At the r²SCAN+rVV10 shifted to the HSE06 gap level, Tl2HgCl3F [Immm, No. 71] shows a RI (long-wavelength limit) of 2.05, an electronic part of the relative permittivity (ε_el) of 4.20, an index of refraction at 589 nm of 2.13, a Δn (long-wavelength limit) of 0.127, a birefringence Δn at 589 nm of 0.158 and a V_d of 17. According to r²SCAN shifted to the HSE06 gap, Rb3Pt2O4 [Cmcm] has a RI (long-wavelength limit) of 2.58, an electronic part of the relative permittivity (ε_el) of 6.67, an index of refraction at 589 nm of 1.25, a Δn (long-wavelength limit) of 1.512, a birefringence Δn at 589 nm of 2.114 and a direct absorption edge (α = 1 μm⁻¹) of 1.17 eV. At the r²SCAN shifted to the HSE06 gap level, Bi2MgMnS4Br2 [C2/m, No. 12] shows a RI (long-wavelength limit) of 2.66, an electronic part of the relative permittivity (ε_el) of 7.05, an index of refraction at 589 nm of 2.88, a Δn (long-wavelength limit) of 0.257, a birefringence Δn at 589 nm of 0.354 and a direct absorption edge (α = 1 μm⁻¹) of 2.82 eV. According to r²SCAN+rVV10 shifted to the HSE06 gap, C18H8B2N4S4 [P-1] has a RI (long-wavelength limit) of 2.10, an electronic part of the relative permittivity (ε_el) of 4.41, a Δn (long-wavelength limit) of 0.466, a birefringence Δn at 589 nm of 1.407, a direct absorption edge (α = 1 μm⁻¹) of 1.75 eV and a calculated absorption onset energy minus bandgap of 0.15 eV. According to r²SCAN+rVV10 shifted to the HSE06 gap, tetragonal CsAuCl3 perovskite [I4/mmm, No. 139] has a RI (long-wavelength limit) of 2.93, an electronic part of the relative permittivity (ε_el) of 8.58, a Δn (long-wavelength limit) of 1.365, a birefringence Δn at 589 nm of 0.314, a direct absorption edge (α = 1 μm⁻¹) of 1.03 eV and a calculated absorption onset energy minus bandgap of 0.04 eV. According to r²SCAN shifted to the HSE06 gap, CsTlTeF6 [P3, No. 143] has a RI (long-wavelength limit) of 1.70, an electronic part of the relative permittivity (ε_el) of 2.88, an index of refraction at 589 nm of 1.73, a Δn (long-wavelength limit) of 0.066, a birefringence Δn at 589 nm of 0.073 and a V_d of 36. According to r²SCAN shifted to the HSE06 gap, PdAsO4·H2O [C2/c] has a RI (long-wavelength limit) of 2.10, an electronic part of the relative permittivity (ε_el) of 4.41, an index of refraction at 589 nm of 2.26, a Δn (long-wavelength limit) of 0.120, a birefringence Δn at 589 nm of 0.267 and a V_d of 6.0. According to r²SCAN+rVV10 shifted to the HSE06 gap, Cd2ZrF8·6H2O [C2/c, No. 15] has a RI (long-wavelength limit) of 1.51, an electronic part of the relative permittivity (ε_el) of 2.29, an index of refraction at 589 nm of 1.52, a Δn (long-wavelength limit) of 0.011, a birefringence Δn at 589 nm of 0.011 and a V_d of 81. According to r²SCAN+rVV10 shifted to the HSE06 gap, CoIn2Te4 [I-42m, No. 121] has a RI (long-wavelength limit) of 2.99, an electronic part of the relative permittivity (ε_el) of 8.93, an index of refraction at 589 nm of 3.96, a Δn (long-wavelength limit) of 0.128, a birefringence Δn at 589 nm of 0.544 and a direct absorption edge (α = 1 μm⁻¹) of 1.78 eV. According to r²SCAN shifted to the HSE06 gap, BaSr2WN4 [Pbca, No. 61] has a RI (long-wavelength limit) of 2.26, an electronic part of the relative permittivity (ε_el) of 5.10, an index of refraction at 589 nm of 2.37, a Δn (long-wavelength limit) of 0.045, a birefringence Δn at 589 nm of 0.052 and a V_d of 15. According to r²SCAN shifted to the HSE06 gap, MgAgAs-type LuAuSn has a RI (long-wavelength limit) of 4.20, an electronic part of the relative permittivity (ε_el) of 17.6, an index of refraction at 589 nm of 5.60, a direct absorption edge (α = 1 μm⁻¹) of 1.37 eV, a calculated absorption onset energy minus bandgap of 1.24 eV and a direct absorption edge (α = 10 μm⁻¹) of 1.62 eV. According to r²SCAN shifted to the HSE06 gap, K2FePu3O12 [C2/m] has a RI (long-wavelength limit) of 2.30, an electronic part of the relative permittivity (ε_el) of 5.28, an index of refraction at 589 nm of 2.90, a Δn (long-wavelength limit) of 0.166, a birefringence Δn at 589 nm of 0.796 and a direct absorption edge (α = 1 μm⁻¹) of 2.08 eV. According to r²SCAN shifted to the HSE06 gap, FrOCN [Ima2, No. 46] has a RI (long-wavelength limit) of 1.63, an electronic part of the relative permittivity (ε_el) of 2.66, an index of refraction at 589 nm of 1.65, a Δn (long-wavelength limit) of 0.140, a birefringence Δn at 589 nm of 0.149 and a V_d of 53. According to r²SCAN+rVV10 shifted to the HSE06 gap, Cs3Y3PuS8 [R-3m, No. 166] has a RI (long-wavelength limit) of 2.14, an electronic part of the relative permittivity (ε_el) of 4.57, an index of refraction at 589 nm of 2.32, a Δn (long-wavelength limit) of 0.151, a birefringence Δn at 589 nm of 0.303 and a direct absorption edge (α = 1 μm⁻¹) of 2.17 eV. According to r²SCAN shifted to the HSE06 gap, Ca5V3O13 [P63/m, No. 176] has a RI (long-wavelength limit) of 1.88, an electronic part of the relative permittivity (ε_el) of 3.52, an index of refraction at 589 nm of 1.92, a Δn (long-wavelength limit) of 0.022, a birefringence Δn at 589 nm of 0.027 and a V_d of 32. According to r²SCAN shifted to the HSE06 gap, Ca5Ge2N6 [C2/m, No. 12] has a RI (long-wavelength limit) of 2.21, an electronic part of the relative permittivity (ε_el) of 4.88, an index of refraction at 589 nm of 2.30, a Δn (long-wavelength limit) of 0.067, a birefringence Δn at 589 nm of 0.086 and a V_d of 18. According to r²SCAN+rVV10 shifted to the HSE06 gap, KTlAl2Cl8 [R-3, No. 148] has a RI (long-wavelength limit) of 1.69, an electronic part of the relative permittivity (ε_el) of 2.85, an index of refraction at 589 nm of 1.71, a Δn (long-wavelength limit) of 0.010, a birefringence Δn at 589 nm of 0.010 and a V_d of 42. According to r²SCAN shifted to the HSE06 gap, La3Cu3Sb4 [I-43d, No. 220] has a RI (long-wavelength limit) of 4.53, an electronic part of the relative permittivity (ε_el) of 20.5, an index of refraction at 589 nm of 4.61, a direct absorption edge (α = 1 μm⁻¹) of 0.71 eV, a calculated absorption onset energy minus bandgap of 0.18 eV and a direct absorption edge (α = 10 μm⁻¹) of 1.32 eV. At the r²SCAN shifted to the HSE06 gap level, Mg2ZnCrN4 [I-42m] shows a RI (long-wavelength limit) of 2.57, an electronic part of the relative permittivity (ε_el) of 6.59, an index of refraction at 589 nm of 2.82, a Δn (long-wavelength limit) of 0.206, a birefringence Δn at 589 nm of 0.312 and a direct absorption edge (α = 1 μm⁻¹) of 2.83 eV. According to r²SCAN+U shifted to the HSE06 gap, Sr3LaMnCrO8 [Amm2, No. 38] has a RI (long-wavelength limit) of 2.09, an electronic part of the relative permittivity (ε_el) of 4.39, an index of refraction at 589 nm of 2.16, a Δn (long-wavelength limit) of 0.031, a birefringence Δn at 589 nm of 0.028 and a V_d of 23. At the r²SCAN+rVV10 shifted to the HSE06 gap level, Cs3NdDy2Te6 [C2/m] shows a RI (long-wavelength limit) of 2.48, an electronic part of the relative permittivity (ε_el) of 6.13, an index of refraction at 589 nm of 2.78, a Δn (long-wavelength limit) of 0.120, a birefringence Δn at 589 nm of 0.229 and a direct absorption edge (α = 1 μm⁻¹) of 2.72 eV. At the r²SCAN shifted to the HSE06 gap level, RbNi(CN)2Cl [I4/mmm, No. 139] shows a RI (long-wavelength limit) of 1.73, an electronic part of the relative permittivity (ε_el) of 2.98, an index of refraction at 589 nm of 1.76, a Δn (long-wavelength limit) of 0.040, a birefringence Δn at 589 nm of 0.011 and a V_d of 26. According to r²SCAN+rVV10 shifted to the HSE06 gap, Cs2Ag2PdBr6 [C2/m, No. 12] has a RI (long-wavelength limit) of 2.01, an electronic part of the relative permittivity (ε_el) of 4.04, an index of refraction at 589 nm of 2.14, a Δn (long-wavelength limit) of 0.234, a birefringence Δn at 589 nm of 0.343 and a direct absorption edge (α = 1 μm⁻¹) of 2.70 eV. At the r²SCAN+U+rVV10 shifted to the HSE06 gap level, Cs4MnSbCl12 [P4/mmm, No. 123] shows a RI (long-wavelength limit) of 1.91, an electronic part of the relative permittivity (ε_el) of 3.65, an index of refraction at 589 nm of 1.96, a Δn (long-wavelength limit) of 0.095, a birefringence Δn at 589 nm of 0.126 and a direct absorption edge (α = 1 μm⁻¹) of 1.03 eV. At the r²SCAN+U shifted to the HSE06 gap level, iron(III) arsenate [P6422, No. 181] shows a RI (long-wavelength limit) of 1.66, an electronic part of the relative permittivity (ε_el) of 2.76, an index of refraction at 589 nm of 1.70, a Δn (long-wavelength limit) of 0.006, a birefringence Δn at 589 nm of 0.008 and a V_d of 23. At the r²SCAN shifted to the HSE06 gap level, ZnBeS2 [Cm, No. 8] shows a RI (long-wavelength limit) of 2.25, an electronic part of the relative permittivity (ε_el) of 5.08, an index of refraction at 589 nm of 2.32, a Δn (long-wavelength limit) of 0.037, a birefringence Δn at 589 nm of 0.042 and a V_d of 27. According to r²SCAN+rVV10 shifted to the HSE06 gap, FrRbCu2Te2 [Cm, No. 8] has a RI (long-wavelength limit) of 2.38, an electronic part of the relative permittivity (ε_el) of 5.68, an index of refraction at 589 nm of 2.62, a Δn (long-wavelength limit) of 0.434, a birefringence Δn at 589 nm of 0.588 and a direct absorption edge (α = 1 μm⁻¹) of 1.71 eV. According to r²SCAN shifted to the HSE06 gap, KCrHfS4 [Pm, No. 6] has a RI (long-wavelength limit) of 2.46, an electronic part of the relative permittivity (ε_el) of 6.03, an index of refraction at 589 nm of 2.76, a Δn (long-wavelength limit) of 0.358, a birefringence Δn at 589 nm of 0.626 and a direct absorption edge (α = 1 μm⁻¹) of 2.41 eV. According to r²SCAN+rVV10 shifted to the HSE06 gap, CaY2Se2S2 [P2/m] has a RI (long-wavelength limit) of 2.35, an electronic part of the relative permittivity (ε_el) of 5.52, an index of refraction at 589 nm of 2.50, a Δn (long-wavelength limit) of 0.076, a birefringence Δn at 589 nm of 0.101 and a direct absorption edge (α = 1 μm⁻¹) of 3.15 eV. According to r²SCAN+U+rVV10 shifted to the HSE06 gap, alpha-chromium(IV) fluoride has a RI (long-wavelength limit) of 1.69, an electronic part of the relative permittivity (ε_el) of 2.85, an index of refraction at 589 nm of 1.72, a Δn (long-wavelength limit) of 0.181, a birefringence Δn at 589 nm of 0.197 and a V_d of 31. At the r²SCAN shifted to the HSE06 gap level, HgHF3 [P21/c, No. 14] shows a RI (long-wavelength limit) of 1.62, an electronic part of the relative permittivity (ε_el) of 2.64, an index of refraction at 589 nm of 1.65, a Δn (long-wavelength limit) of 0.125, a birefringence Δn at 589 nm of 0.135 and a V_d of 37. According to r²SCAN shifted to the HSE06 gap, double perovskite Ba2LuNbO6 has a RI (long-wavelength limit) of 2.08, an electronic part of the relative permittivity (ε_el) of 4.31, an index of refraction at 589 nm of 2.13, a V_d of 30, a direct absorption edge (α = 1 μm⁻¹) of 4.53 eV and a calculated absorption onset energy minus bandgap of 0.00 eV.